Formula  Symmetry  Case  Method  Remark  Result
trigonal Hf2 S3 Se5 Sn2  P3m1  Br replacing Se (site 3 of 5), 1 in 15  r²SCAN  doubtful: the moment doesn't fit the electron count, so bands are partly filled on this k-mesh  cell spin magnetic moment 0.620 Bohr magnetons; largest local spin magnetic moment μ_spin 0.100 Bohr magnetons
orthorhombic Cu1 V5 (010) surface  Cmmm  18.0 Å film  r2SCAN+rVV10  -  DOS near EF (about ±0.2 eV) 1.343 states/eV per atom
orthorhombic Ga1 Nb4 Se2 Te6  Imm2  neutral Te on the Se site, 26-atom cell, from the pure elements  r²SCAN  -  E_form 0.87 eV
Ca1 Ni1 P2 Pd1  -  thin film exposing the (100) face, about 8 Å thick, with Ba for the outermost Ca  HSE  -  electron work function 3.09 eV
trigonal As3 Ca3 Mg6 P2 Sb1  P31m  -  PBEsol+D3(BJ)  doubtful: it includes the strain energy of another functional's geometry  mixing energy relative to CaMg2PAs and CaMg2SbAs in the P3m1 structure 4.705 meV per atom
D022 TaAl3  I4/mmm  Sb substituting for Al (site 1 of 2), 1 in 27  GGA-PBEsol  -  DOS near EF (about ±0.4 eV) 0.274 states/eV per atom
monoclinic B1 Rb1 S3 (001) surface  P21/c  8.4 Å film  HSE  -  conduction band minimum below the vacuum level 1.93 eV
TiAl2  Cmmm  Ru substituting for Al (site 1 of 3), 1 in 24  HSE  -  DOS near EF (about ±0.4 eV) 0.397 states/eV per atom
Sc3Cu  Pnma  (001) surface, 9.0 Å film  r²SCAN  -  E_surf 1.66 J/m^2
cubic Al1 Co2 Sc1  Pm-3m  -  MACE-MPA-0 (machine-learned potential)  -  cell volume per atom 13.4 A^3/atom
tetragonal Mn1 Pt8  I4/mmm  neutral Mn on the Pt site (next to 2 Mn and 10 Pt), 27-atom cell  r²SCAN  doubtful  cell spin magnetic moment 19.64 Bohr magnetons
orthorhombic Ba1 Pb4 Se5 (010) surface  Immm  12.4 Å film  HSE  -  ionization energy 4.55 eV
cubic Ag7 Sn1  Fm-3m  neutral Ag interstitial, 32-atom cell  LDA  doubtful  DOS near EF (about ±0.4 eV) 0.303 states/eV per atom
Rb2PdCl4F2  C2/m  Ba substituting for Rb, 1 in 8  GGA-PBEsol  doubtful: the moment doesn't fit the electron count, so bands are partly filled on this k-mesh  cell spin magnetic moment 0.555 Bohr magnetons; largest local spin magnetic moment μ_spin 0.066 Bohr magnetons
hexagonal As1 Fe3 (10-10) surface  P63/mmc  13.0 Å film  HSE  doubtful: it includes the strain energy of another functional's geometry  E_surf 0.62 J/m^2
tetragonal Cu4 Mn1 S5 (100) surface  I-4  16.2 Å film  BEEF-vdW  -  magnetic moment 0.11 μ_B/atom
orthorhombic Ba1 Ca1 Pb4  Pnma  -  MS-PBEl  -  DOS near EF (about ±0.4 eV) 0.503 states/eV per atom
rhombohedral Al1 C2 Nb1 (11-20) surface  R-3m  6.2 Å film  PET-OMat-S (machine-learned potential)  -  E_surf 2.34 J/m^2
LaAlWO6  P312  -  PET-OMat-S (machine-learned potential)  -  cell volume per atom 13.2 A^3/atom
tetragonal Ga2 Ir1 Mn2 Pt1 Rh2  P-4m2  -  WC  -  calculated E_gap 0.00 eV
orthorhombic Al5 Ga1 Ni6  Cmmm  -  MACE-MPA-0 (machine-learned potential)  -  wavenumber of the lowest-lying optical phonon at the Brillouin zone centre (negative if imaginary) 86.97 cm-1
LiBiF4  I41/a  (001) surface, 11.2 Å film  r2SCAN+D3(BJ)-ATM  -  E_surf 0.72 J/m^2
tetragonal Cu3 Ta1 Zn2  P4/mmm  neutral Cu on the Ta site, 24-atom cell  HSE  -  DOS near EF (about ±0.4 eV) 0.328 states/eV per atom
orthorhombic Cs1 Li2 Sb1 (100) surface  Pmmn  14.3 Å film  HSE  -  calculated direct gap Eg,dir 1.713 eV